{"formula": "MgAu2Sn2", "sg": "P-4m2", "xc": "r²SCAN", "magnetic moment [μB/atom]": 0.00}
{"formula": "K2Ge3O7", "sg": "P-421m", "xc": "r2SCAN+rVV10", "magnetic moment [μB/atom]": 0.00}
{"formula": "NaAsF4", "sg": "C2", "xc": "GGA-PBEsol", "magnetic moment [μB/atom]": 0.00}
{"formula": "SrRa2Br6", "sg": "P-62m", "xc": "r2SCAN+rVV10", "magnetic moment [μB/atom]": 0.00}
{"formula": "Cu2TiAl", "sg": "Fm-3m", "xc": "r²SCAN", "magnetic moment [μB/atom]": 0.00}
{"formula": "Al4AuLaGe2", "sg": "R-3m", "xc": "r²SCAN", "magnetic moment [μB/atom]": 0.00}
{"formula": "NaCs2As7", "sg": "P1", "xc": "r2SCAN+rVV10", "magnetic moment [μB/atom]": 0.00}
{"formula": "LiN2", "sg": "I4/mmm", "xc": "GGA-PBE", "magnetic moment [μB/atom]": 0.00}
{"formula": "KInC2O6", "sg": "R-3", "xc": "r²SCAN", "magnetic moment [μB/atom]": 0.00}
{"formula": "LiC", "sg": "Cmcm", "xc": "r²SCAN", "magnetic moment [μB/atom]": 0.00}
{"formula": "SrCu", "sg": "Cmcm", "xc": "GGA-PBEsol", "magnetic moment [μB/atom]": 0.00}
{"formula": "Al2Os2LaB", "sg": "P4/mmm", "xc": "r²SCAN", "magnetic moment [μB/atom]": 0.00}
{"formula": "RbMg4PbBi2", "sg": "P4/mmm", "xc": "r2SCAN+rVV10", "magnetic moment [μB/atom]": 0.00}
{"formula": "Ti3Li5Ge2B5O20", "sg": "Cmcm", "xc": "r²SCAN", "magnetic moment [μB/atom]": 0.00}
{"formula": "NiTh2As2Po4", "sg": "Amm2", "xc": "r2SCAN+rVV10", "magnetic moment [μB/atom]": 0.00}
{"formula": "NH3OF4", "sg": "R3", "xc": "r2SCAN+rVV10", "magnetic moment [μB/atom]": 0.00}